crystal  system  theory  remark  increase in resistance-area product over the clean boundary [fΩ m²]  specific resistance [fΩ m²]  average reflection probability R [%]  areal Landauer conductance [×10¹⁵ S/m²]
S-doped (10-12)[1-210] symmetric tilt grain boundary in hcp Ru  Ru-site substitution, solute areal density 5.84 nm⁻²  PBEsol + Landauer transport  the same calculation in r2SCAN missed its lab check on pure metals' clean boundaries; may not be converged  -0.061  0.483  45.5  0.9437
Ag-substituted (112)[1-10] STGB (Mo site) of C11b MoSi2  solute concentration per unit boundary area: 1.22 nm⁻²  LAK + Landauer transport  the same calculation in r2SCAN missed its lab check on pure metals' clean boundaries; may not be converged; sensitive to the cell, as the crystal has few channels  -4.3  12.1  58.5  0.04825
interstitial F at the asymmetric 52.2° grain boundary (3 -4 0)/(2 -11 10) (Σ75) in fcc Cu  site ranked 33 of 62 from the most stable by a learned potential, 1.04 solute atoms per nm²  r2SCAN + Landauer transport  this method missed its lab check on pure metals' clean boundaries; the solute changed the boundary's structure  0.089  0.284  24.9  0.8768
F at the Σ3 (111)[1-10] symmetric tilt grain boundary in bcc Mo  interstitial, 5.82 solute atoms per nm²  r2SCAN + Landauer transport  this method missed its lab check on pure metals' clean boundaries; may not be converged  0.197  0.982  54.3  0.5530
interstitial B at the (211) twin boundary in θ-CuAl2  2.71 solute atoms per nm²  LAK + Landauer transport  the same calculation in r2SCAN missed its lab check on pure metals' clean boundaries; may include another fault beside the boundary; the solute changed the boundary's structure; may not be converged  0.193  1.14  51.5  0.4518
Co in the Σ = 5 (210) symmetric tilt boundary of fcc Rh, tilt axis [001]  Rh-site substitution, solute areal density 1.24 nm⁻²  LDA + Landauer transport  the same calculation in r2SCAN missed its lab check on pure metals' clean boundaries; what a magnetic solute adds depends strongly on the functional; may not be converged  0.025  0.341  44.4  1.303
Si replacing Ni at a (111) twin boundary in NiSi (MnP-type)  solute concentration per unit boundary area: 0.88 nm⁻²  PBEsol + Landauer transport  the same calculation in r2SCAN missed its lab check on pure metals' clean boundaries; may not be converged  -0.010  1.46  47.5  0.3261
Si substituting for Al at the Σ3 (112)[1-10] symmetric tilt grain boundary in CsCl-type RuAl  1.15 solute atoms per nm²  LAK + Landauer transport  the same calculation in r2SCAN missed its lab check on pure metals' clean boundaries; the solute hardly binds there; the solute's site lies off the boundary plane; may not be converged  0.010  0.707  49.1  0.6940